Computed values

At the PBEsol level, intermetallic IrPd8 in No. 139 (on the lattice of IrFe8) shows a density of states within about 0.2 eV of the Fermi level of 1.290 states/eV per atom. At the LDA level, Ru3Pt2Ni in C2/m shows a density of states within about 0.2 eV of the Fermi level of 1.188 states/eV per atom.